DFT results

## Rb3ScF6 (space group Fm-3m, #225)
r2SCAN+rVV10 results
theoretical density: 3.55 g/cm³
energy relative to the most stable decomposition products: 32 meV per atom
cohesive energy Ec: 4.74 eV per atom

## Ba2SrY2Cu2PtO10 (space group C2/m, #12)
r2SCAN meta-GGA results
magnetic moment per atom: 0.00 μB per atom